Simulation summary

compound	system	theory	remark	result
a-HfO2 slab with 6.7 surface OH per nm²	reaction [C2H3O2]* + HfCp2Me2 → Me* + [C2H3O2]Hf(C5H5)2Me* (HfCp2Me2 = bis(cyclopentadienyl)dimethylhafnium) at a full inhibitor layer of acetic acid (bound by AcOH + OH* → C2H3O2* + H2O; 6.7 per nm²), less one molecule per cell,, in-plane cell area 1.19 nm²	ωB97M-V//r²SCAN+rVV10	not checked against measurements; an unconfirmed saddle; one patch of a glass that a learned potential made	ΔE‡ relative to the separated reactants 0.64 eV; activation barrier relative to the adsorbed state 1.50 eV
bare Ru(0001)	reaction Hf(MeCp)2Me(OMe) → C14H19HfO* + H* (by C-H scission; Hf(MeCp)2Me(OMe) = methoxo(methyl)bis(methylcyclopentadienyl)hafnium) at a full inhibitor layer of pyridine (bound by pyridine → pyridine*; 2.5 per nm²), less one molecule per cell,, 1.57 nm² cell	optB88-vdW//r²SCAN+rVV10	not checked against measurements; an unconfirmed saddle	ΔE‡ relative to the separated reactants -0.97 eV; activation barrier relative to the adsorbed state 0.26 eV; ETS(inhibited) − ETS(uninhibited), each at its best site 0.61 eV